First-principles data

CrIr3 in Pm-3m
functional: SevenNet-0 (machine-learned potential)
mean atomic volume: 14.0 Å³ per atom

monoclinic Bi2TaVO8 (bismuth tantalum vanadium oxide) in P2/c, no. 13, (2,2) superlattice
functional: SevenNet-0 (machine-learned potential)
mean atomic volume: 15.5 Å³ per atom

cubic RhBiS (rhodium bismuth sulfide) in P213, no. 198
functional: PBEsol
mean atomic volume: 19.2 Å³ per atom

trigonal VMoWSi3C6 in P3m1, no. 156, (1,1) superlattice
functional: r²SCAN
mean atomic volume: 11.4 Å³ per atom

trigonal InAl2NP2 in P3m1, no. 156
functional: PET-MAD-S 1.6 (machine-learned potential)
mean atomic volume: 18.6 Å³ per atom

CsKAu2Cl8 in P-1, 2 + 2 superlattice
functional: PET-OMAD-S+D3(BJ) (machine-learned potential)
mean atomic volume: 26.9 Å³ per atom

Li4ReWS6 in R-3, 1 + 1 superlattice
functional: PBEsol
mean atomic volume: 14.6 Å³ per atom

orthorhombic intermetallic AgCu2 in Cmcm, no. 63
functional: EAM (force field)
remark: doubtful: it relaxed to a cell whose proportions differ from the given one's by over 8%
mean atomic volume: 14.0 Å³ per atom

chalcopyrite CuBS2
functional: HSE06
mean atomic volume: 14.1 Å³ per atom

hexagonal Cs2MnCdBr6 (cesium manganese cadmium bromide) in P-6m2, no. 187, (2,2) superlattice
functional: HSE06
remark: not the ground state
mean atomic volume: 35.6 Å³ per atom

monoclinic AuInGeSe2S2 in C2, no. 5, (3,3) superlattice
functional: PBEsol
mean atomic volume: 23.6 Å³ per atom

monoclinic Cu2C2N2SeS in Pm, no. 6, (3,3) superlattice
functional: PBEsol
mean atomic volume: 17.8 Å³ per atom

orthorhombic Hf2ZrN (hafnium zirconium nitride) in Cmmm, no. 65
functional: r²SCAN
mean atomic volume: 17.7 Å³ per atom

orthorhombic BaSrCaSnO in Pmm2, no. 25, (2,2) superlattice
functional: PBEsol
mean atomic volume: 26.8 Å³ per atom

Mg2TiVIr2Zn2 in Pmn21, 2 + 2 superlattice
functional: SG4
mean atomic volume: 14.5 Å³ per atom

orthorhombic intermetallic W4Ir2PtAg in Pmm2, no. 25
functional: SG4
mean atomic volume: 15.0 Å³ per atom